DFT results

## reaction Al(EtCp)Cl* → AlCl* + (EtCp)* on Al/Co-terminated CoAl(110)
harmonic transition-state theory on RPBE//rev-vdW-DF2 results
remark: an adsorbate's ring lies on the surface, and has nearly left its metal
log10 of the forward rate coefficient in s⁻¹ at 200 °C: 7.8
log10 of the forward rate coefficient in s⁻¹ at 300 °C: 8.8
log10 of the forward rate coefficient in s⁻¹ at 400 °C: 9.5

## aqueous SiF3-OSiH3 + OH⁻ reaction (Si–O cleavage, SiO2 cluster model), no extra explicit H2O, [etchant] = 1 M, associative mechanism
ωB97M-V/SMD//B3LYP-D4 results
remark: this method missed its lab check; with so few waters the barrier may be far off
contribution of the gas-phase electronic energy to Δ‡G at T = 25 °C: 68.4 kJ/mol
continuum solvation term of the activation Gibbs energy ΔG‡ at 25 °C: 32.0 kJ/mol
contribution of the zero-point energy change to the free energy of activation at 25 °C: -6.6 kJ/mol
thermal enthalpy contribution to ΔG‡ at 25 °C: -0.2 kJ/mol
contribution of the entropy of activation to ΔG‡ at 25 °C (−TΔS‡): -0.9 kJ/mol

## second intermediate in the aqueous cleavage of the Si-N bond of Si(NHSiH3)2(NH2)-NH2 (a cluster model of silicon nitride) by HO2⁻ (keeping its O-O bond), 3 further explicit waters, etchant at 1 mol/L, associative path; at this point: adduct
B3LYP-D4/C-PCM results
Si(central)–N(leaving) bond length: 1.749 Å
Si-O bond length (entering group): 1.760 Å
angle subtended at the central atom by the added group and the leaving group: 96 deg

## bare GaP(110) surface, etch step COF2(g) → COF (on 1 P) + F (on 1 Ga) (COF2 breaking its C-F bond), 1.25 nm² supercell
r2SCAN+rVV10 results
remark: not checked against measurements; the path starts from an adduct; the saddle covers only a later part of the step; the saddle covers only part of the step
energy barrier for the back reaction: 0.59 eV

## Ti at the coherent Cu(111)/bilayer h-BN interface, 0.66 nm² of interface per solute atom, surface cell ratio 1:1, relative rotation 0°, residual BN strain 0.7% / 0.7%
rev-vdW-DF2 results
remark: not checked against measurements; an idealized interface, with no sites tried inside the BN
impurity segregation energy from substitutional solution in bulk copper, energetically most favourable site (negative if bound): -0.04 eV

## non-crystalline In-Zn oxide of metal composition In:Zn = 1:3, O atom (bonded to 1 In and 3 Zn; to 4 Zn without the defect; 3.83 Å from the defect) at an O vacancy holding one H (charge -1; as H on metal; the missing O was bonded to 3 In and 1 Zn; nearest metals Zn at 1.8 Å, In at 1.9 Å, Zn at 2.0 Å, In at 2.8 Å and In at 3.7 Å)
r²SCAN results
remark: not checked against measurements; a learned potential made the glass; it may ionize in a larger cell; metals trap two of the electrons, and in HSE06 such forms are almost never as stable as charge +1; includes a lasting rearrangement of the glass; without the cell's charged background, about 0.2 eV higher per unit of positive charge; with the core hole its sign may differ
O 1s binding energy shift without final-state effects, relative to the O average in the defect-free film: 0.10 eV
initial-state O 1s core-level binding energy shift relative to the same atom in the defect-free structure: 0.47 eV

## amorphous SiBCN with 8% H (modelled as Si28B24N54C8H10), reaction Si-N + CH3OH → Si-OCH3 + H-N of one molecule with one Si-N bond, at one 1.75 Å bond picked as typical, with the attacked Si bonded to 4 N, and the leaving N to 3 Si at angles of 99° and 125° to the bond
PBE0-D3(BJ) on r2SCAN+rVV10 geometries results
remark: barely checked against measurements; the glass is a bond-switching model; other bonds change too; this glass's gap and easiest reactions may be those of defects; probably about 0.2 eV too low, to judge by coupled cluster on molecules; the attacked bond doesn't fully break
energy of the transition state with respect to the separated reactants (free molecule and glass): 2.96 eV
barrier height from the molecule's lowest-energy configuration adjacent to the bond: 3.87 eV

## reaction AlCpCl2* → AlCpCl* + Cl* on Al-terminated NiAl(100)
RPBE//rev-vdW-DF2 results
remark: an adsorbate's ring lies on the surface, and has nearly left its metal
barrier height from the adsorbed reactant to the transition state: 0.34 eV

## amorphous mixed oxide of indium, gallium and zinc in the atomic proportions 3:2:1, In atom (bonded to 6 O; 3.85 Å from the defect) at an O vacancy (charge 0; the missing O was bonded to 1 Ga and 3 Zn; nearest metals Zn at 1.6 Å, Ga at 1.7 Å, Zn at 2.3 Å, Zn at 2.5 Å and In at 3.2 Å)
r²SCAN results
remark: not checked against measurements; a learned potential made the glass; with the core hole its sign may differ
In 1s binding energy shift without final-state effects, relative to the In average in the defect-free film: 0.14 eV
initial-state In 1s core-level binding energy shift relative to the same atom in the defect-free structure: 0.12 eV

## bare β-Si3N4 (0001) surface, surface Si atom (bonded to 3 N, and to C of the adsorbate; 0.2 Å below the adsorbate-free surface's top heavy atom) beside reacted dicobalt hexacarbonyl tert-butylacetylene (split into C12H9Co2O6 (on N and Si) and H (on N)), surface coverage 0.67 nm⁻²
r2SCAN on r2SCAN+rVV10 geometries results
remark: the surface is metastable, as it has a lower form; other products may be lower
ground-state QTAIM charge of Si: 3.02 e
Bader charge on Si in the core-hole state, including the charge of the hole: 2.77 e

## AlH(CH3)2 adsorbed on Al/Sc-terminated Al3Sc(111) precovered with 8.6 Br per nm², 1.16 nm² cell
rev-vdW-DF2 results
remark: this method missed its lab check on clean surfaces; an adsorbed state may be short-lived; it binds differently on the clean surface
adsorption energy relative to that on the clean surface (positive = destabilized): 0.82 eV

## gaseous Sn(dmae)2, name: bis(2-dimethylaminoethoxo)tin
ωB97X-D3(BJ) results
Sn partial atomic charge (Hirshfeld): 0.27 e
Hirshfeld charge on each 2-dimethylaminoethoxo ligand: -0.14 e

## (0001) surface of fluorinated α-Al2O3, 10.2 F atoms/nm², ligand transfer F* + Si(CH3)3(NMe2) → NMe2* + SiF(CH3)3, which hands NMe2 to a top Al atom (originally bonded to 2 O and 2 F), 1.37 nm² supercell
rev-vdW-DF2//r2SCAN+rVV10 results
remark: r2SCAN+rVV10 missed its lab check on barriers; the starting site has a lower form
activation energy from the adsorbed state: 1.18 eV
transition state energy with respect to the separated reactants: -0.17 eV
barrier for the reverse step, starting from the adsorbed products: 0.18 eV
effective barrier including desorption, defined as the largest rise from any state to a later state: 1.18 eV

## otherwise unpassivated AlN(10-10) surface, reaction H2O(g) + H* → OH* + H2(g) (exchange with a surface group; the molecule's H atom bonds to the surface group's H atom, and the rest of the molecule stays on the surface) at a surface Al atom, 1.23 nm² supercell
r2SCAN+rVV10 results
remark: not checked against measurements
activation energy from the adsorbed state: 0.56 eV
E_TS relative to separated reactants: -1.03 eV
ΔE‡_rev (adsorbed products): 0.45 eV

## hydroxylated m-HfO2(-111) (2.3 terminal OH and 2.3 μ-OH per nm²), band of the bend of OH bonded to three Hf (the higher in wavenumber of 2 such; one mode per cell) at the reacting site after the step O-H* + O-MoO2Cl* → (O)2MoO2* + HCl (earlier: MoO2Cl2 binds at O-H and loses Cl as HCl), 1.3 nm² surface cell
GGA-PBEsol results
remark: not checked against measurements; other bonds also changed, which the equation doesn't show; the product may have lower forms
out-of-plane IR intensity per cell: 0.1 km/mol

## sphalerite-type GaN with Zn and W occupying 25% and 8.33% of the cation sublattice, respectively, unstressed, disorder represented by a single Ga32Zn12W4N48 quasirandom cell
GGA-PBEsol results
remark: not checked against measurements
total energy relative to the wurtzite structure: -41.4 meV per formula unit

## [Ga(H2O)6]3+ + C6H12NO4- = [Ga(C6H12NO4)(H2O)2]2+ + 4 H2O (aqueous), ligand, in any protonation state: bicinate
r2SCAN-D4/SMD//B3LYP-D4 with no outer waters results
remark: the same calculation in ωB97M-V/SMD missed its lab check; the method's mean absolute error on like measurements is 10.1 log units
base-10 logarithm of the binding constant K at 25 °C: 23.1

## non-crystalline In-Ga oxide of metal composition In:Ga = 1:2, O atom (bonded to 3 In and 1 Ga; 3.74 Å from the defect) at interstitial H (charge +1; as a hydroxyl; nearest metals Ga at 2.3 Å, In at 2.7 Å, Ga at 3.1 Å, In at 3.3 Å and Ga at 3.3 Å)
r²SCAN results
remark: such values missed their lab check; a learned potential made the glass
C_Q (e²qQ/h) of ¹⁷O: 1.95 MHz
asymmetry η_Q of the quadrupole coupling tensor: 0.11

## InP [F-43m], Fe on In's site at the In core of the 90° Shockley partial, Burgers vector 1/6⟨112⟩, line along ⟨110⟩, glide plane (111), core structure: glide set, with the double-period reconstruction, one defect per 16.7 Å of line
HSE06 on r2SCAN geometries results
remark: not checked against measurements
lowest-formation-energy charge state in the dislocation core, E_F − E_V = 64% of E_g: 1 e
stable q (bulk site, E_F 64% of the way from VBM to CBM): -1 e
(0/-1) transition level above the bulk valence band maximum for the defect in bulk material: 0.62 eV

## isolated Ag adatom at the A-type step (square microfacet) of Pt(111)
transition-state theory on PBEsol results
remark: the same calculation in r2SCAN+rVV10 missed its lab check on barriers
per-path rate constant for adatom hopping on the terrace at 25 °C: 9.8e+09 s⁻¹
per-path rate constant for adatom hopping on the terrace at 100 °C: 2.7e+10 s⁻¹

## alpha-quartz SiO2, nearest-neighbor Mg_Si–V_O pair, total magnetic moment 1 μB for q = -1 and 0 μB for q = -2, metastable configuration at q = -2
HSE results
(-1/-2) double acceptor level above the valence band: 5.29 eV
(-1/-2) double acceptor level below the conduction band: 2.53 eV

## bilayer of H-WSTe (S-W-Te from the bottom) on H-WSTe (Te-W-S from the bottom) in AbA BcB stacking, site order: bottom to top, uppercase = anion
r2SCAN+rVV10 results
remark: not checked against measurements
vertical separation between the closest atomic planes of neighboring layers: 3.031 Å
potential step (top vacuum minus bottom vacuum): -76.9 mV
interlayer shear mode frequency in the rigid-layer approximation: 14.9 cm⁻¹
wavenumber of the rigid-layer breathing mode: 26.2 cm⁻¹
valence band splitting at the K point (top two bands): 78 meV
average electrostatic potential at the top-layer atoms relative to the bottom-layer atoms: -76.5 mV

## GaAs, nearest-neighbor N_As–H_i pair, charge 0, spin 1/2, about C3v symmetry, nucleus: As with 4 Ga at 2.45 to 2.48 Å, 8.4 Å from the atom with the most spin, mean of 6 alike
HSE results
remark: the isotropic part lacks core polarization; in a test radical the isotropic part was over 25% off the all-electron value
⁷⁵As A-tensor principal value closest to zero: 3.25 MHz
principal HFCC A(⁷⁵As), intermediate in magnitude: 3.32 MHz
⁷⁵As A-tensor principal value A_3 (ordered by increasing magnitude): 4.21 MHz

## product complex of the gas-phase ligand exchange Sn(N(CH3)2)4 + AlCl3 → Sn(N(CH3)2)3Cl + Al(N(CH3)2)Cl2, singlet state
PW6B95-D3(BJ)//ωB97X-D3(BJ) results
remark: not checked against measurements
ΔH_298 with respect to the isolated reactants: -238.5 kJ/mol

## amorphous In-Ga-Zn oxide (In:Ga:Zn = 4:2:3), Zn atom (neighbours O at 1.89, 1.95, 2.03 and 2.06 Å; nearest metal Zn at 2.67 Å; 4.77 Å from the defect) at an O vacancy holding one H (charge 0; as H on metal; the missing O was bonded to 2 In and 1 Zn; nearest metals Zn at 1.8 Å, In at 1.8 Å, In at 3.3 Å, Ga at 3.5 Å and In at 3.5 Å)
LAK on r2SCAN geometries results
remark: not checked against measurements; a learned potential made the glass; it may ionize in a larger cell; the isotropic part lacks core polarization; this form is never the stable one in HSE06
isotropic value of the ⁶⁷Zn hyperfine A tensor: -5.2 MHz
smallest-magnitude principal value of the ⁶⁷Zn hyperfine tensor: -2.1 MHz
principal ⁶⁷Zn hyperfine coupling constant of intermediate magnitude: -4.8 MHz
principal ⁶⁷Zn HFCC (largest in magnitude): -8.8 MHz

## cubic Y2O3 [Ia-3], nearest-neighbor F_O–F_O pair, -1 charge state, S = 1/2, symmetry close to C1
HSE results
total fluorine spin population: 0.00 electrons
total oxygen spin population: 0.35 electrons
total yttrium spin population: 0.65 electrons

## SiO2/Si0.5Ge0.5(001) interface with the Si0.5Ge0.5 strained to Si, Si dangling bond (backed by two Si and one Ge, a centre of the Pb family) near the interface, 0.9 Å into the Si0.5Ge0.5 from interface 1, total charge 0, reaction: Si• + HF → Si-F + H
r²SCAN results
remark: one path at one site in one model; the released atom ends up bonded, not free; an end point may not be fully relaxed; more than one step, with one saddle converged; the path dips below its end; only H's modes are counted; not checked against measurements
ZPE correction to the forward barrier (H): -0.179 eV
zero-point energy of the transition state minus that of the reactant state, with deuterium: -0.127 eV
change in reverse barrier height due to zero-point energy, H case: -0.081 eV
zero-point correction to the reverse barrier with deuterium: -0.057 eV
reaction ZPE change, products minus reactants, with ¹H: -0.099 eV
reaction ZPE change, products minus reactants, with D: -0.070 eV

## Hf–N bond scission by HF(aq) in the Hf(OH)3-NHHf(OH)3 cluster model of an oxidized Hf nitride surface, with 3 extra explicit water molecules and 1 M etchant, route where the new group first attaches to the metal
ωB97M-V/C-PCM//B3LYP-D4 results
remark: this method missed its lab check; the change with temperature is unreliable; the metal has fewer neighbors than in many solids, so may react far more easily than its film; the metal may hold too few waters; ωB97M-V's barriers on metals are below measured ones; forms with a further bridge, which can be much lower, were left out
log10 of the per-bond transition state theory rate in s⁻¹ at 80 °C in 1 M etchant: 0.5

## gas-phase ion-pair formation e⁻ + PMe2(NiPr2) → PMe2⁻ + NiPr2⁺ (rearranged) + e⁻
PBE0-D3(BJ)//ωB97X-D3(BJ) results
remark: not checked against measurements
0 K thermochemical limit for the reaction: 6.94 eV

## amorphous mixed oxide of indium, gallium and zinc in the atomic proportions 2:3:1, Ga atom (bonded to 5 O at 1.84 to 2.29 Å) (the lower in coupling of 2 such), sample 7, generated by quenching, no defect introduced
LAK on r2SCAN geometries results
remark: such values missed their lab check; a learned potential made the glass
⁷¹Ga quadrupolar coupling constant C_Q: -27.0 MHz

## amorphous mixed oxide of indium, gallium and zinc in the atomic proportions 1:4:1, O atom (neighbours Ga at 1.79 Å (which has 4 O), Zn at 1.93 Å (4 O), Zn at 1.95 Å (5 O)), undefected host, quenched structure no. 7, broadening width 1 eV, energies corrected to reproduce the experimental peak in ZnO
r2SCAN with a full core hole results
remark: such values missed their lab check; a learned potential made the glass
O K-edge absorption threshold (taken at a cross-section of 0.25 Mb): 532.18 eV
centre of gravity of the oxygen K-edge X-ray absorption spectrum over 528–548 eV: 538.91 eV
location of the 1st of 4 maxima in the O K-edge absorption cross-section: 536.8 eV
energy of the 2nd of 4 maxima in the oxygen K-edge X-ray absorption spectrum: 538.8 eV
O K-edge XANES peak position (peak 3 of 4): 542.2 eV
location of the 4th of 4 maxima in the O K-edge absorption cross-section: 545.5 eV

## C5H10NO2S⁻ binding to [Cu(H2O)4]⁺ in water to give [Cu(C5H10NO2S)(H2O)2] with release of 2 H2O, ligand, in any protonation state: L-methioninate
r2SCAN-D4/SMD//B3LYP-D4 with no outer waters results
remark: the same calculation in ωB97M-V/SMD missed its lab check; the method's mean absolute error on like measurements is 10.1 log units
base-10 logarithm of the binding constant K at 25 °C: 17.3